Within DFT-r2SCAN, LiHoCdP2 (P-3m1) (remark: 4f moments left out) is found to have a magnetization M of 0.00 μB per atom. V3W5Cu2 (P4/mmm) was studied in DFT-r2SCAN, where its average volume per atom equals 14.3 Å^3/atom.